First-principles data

With WC, we obtain for SnZrWSe6 (space group P3m1) a mean density of states in a window of roughly ±0.2 eV centred on EF of 0.239 states/eV per atom.

Calculations on HfPd2 (space group I4/mmm, tetragonal) (+0.8% biaxial strain in the (001) plane) with PBE yield a lattice strain Δd/d0 of the (001) planes of -0.747 %.

With LDA, we obtain for AsGa2N (space group Cm, monoclinic) a mean density of states in a window of roughly ±0.4 eV centred on EF of 0.064 states/eV per atom.

Calculations on AuCu2I3 (space group P3m1) (+2.4% uniaxial strain along [11-20], other dimensions held) with PBE+D3(BJ) (remark: doubtful: the differences between the cells may be largely numerical noise or rounding) yield a reciprocal of the direction-averaged inverse hole effective mass of 0.341 m_e.

With PBEsol, we obtain for C2Mo3N4Ti3 (space group P-3m1, trigonal) (remark: without LO-TO splitting) a top zone-centre optical mode of 659 cm^-1.

Calculations on Sr3CuVO6 (space group R-3c) with PBE+U yield an average volume per atom of 14 Å³/atom.

With LDA, we obtain for As3In4P (space group R3m, rhombohedral) (remark: doubtful: it includes the strain energy of another functional's geometry) a formation enthalpy of -0.2 eV/atom.

With PBEsol, we obtain for N6Ta5 (space group P6_3/mcm, hexagonal) (-1% biaxial strain in the (0001) plane) a calculated energy band gap of 0.0 eV.

With MACE-MPA-0 (machine-learned potential), we obtain for Bi2FeO6Sc (space group Cm, monoclinic) a min. optical phonon freq. at Γ (imag. as negative) of 19.15 cm^-1.

Calculations on GaInLaNi (space group Cmmm, orthorhombic) with MACE-MPA-0 (machine-learned potential) yield a bulk modulus B0 of 67 GPa.

Calculations on CdMgS4Zn2 (space group P3m1, trigonal) (P3m1 order with 10% unlike pairs) with PBEsol yield a formation enthalpy of -0.9 eV/atom.

With MS2, we obtain for rocksalt indium mononitride a mean density of states in a window of roughly ±0.2 eV centred on EF of 0.020 states/eV per atom.